Formula & Symmetry & System & Method & Remark & Computed band gap [eV] \\
\hline
Al4NAs3 & Amm2 & at 8 GPa & DFT-r2SCAN & - & 0.0 \\
Ag3NbO4 (silver niobium oxide) & I-42m, #121 & - & AM05 & - & 0.4 \\
Cd2TeSO8 & P-4m2, #115 & P = 0.5 GPa & DD-PBE0 & doubtful: the cell may not be fully relaxed & 6.7 \\
NbPt2Al3 intermetallic & P4/mmm, #123 & - & DFT (LDA) & - & 0.0 \\
V2NbGa2 intermetallic & P4/mbm, #127 & -2.4% strain along the [110] axis, no transverse cell relaxation & v2-sregTM & - & 0.0 \\
Hf5Cd4Al intermetallic & P4/mmm, #123 & biaxial ε_∥ = +0.5%, (001) plane & DFT-HSE06 & - & 0.0 \\
Hg5SnSe4Te2 & Pmm2, #25 & - & DFT-HSE06 & - & 0.0 \\
HgMg4Se2Te3 & R3m, #160 & uniaxial [11-20] strain of -1.6% & evGW0@r²SCAN & - & 1.8 \\
C6H16O14 & P-1 & at 0.5 GPa & HLE16 & - & 6.7 \\
D022 Pd3In & - & - & HSE12s & - & 0.0 \\
SbN9 & R-3, #148 & P = 1 GPa & r²SCAN+D3(BJ) & - & 2.9 \\
Ba3Cr2O8 (barium chromium oxide) & R-3m, #166 & biaxial ε_∥ = +1.5%, (10-10) plane & MS-PBEl & doubtful: the gap is so narrow that the bands may be crossed or inverted & 0.1 \\
Ba6MgAu intermetallic & I4/mmm, #139 & - & r²SCAN+SOC & - & 0.0 \\
Na3PTe4 & Pmn21 & - & M06 & - & 2.3 \\
Li2CdPbO4 & Imma & Imma order with 62% unlike pairs & DFT-PBEsol & - & 0.0 \\
ZrP2O6H2 & P-3m1 & -0.8% biaxial strain in the (0001) plane & HSE06+D3 & - & 6.3 \\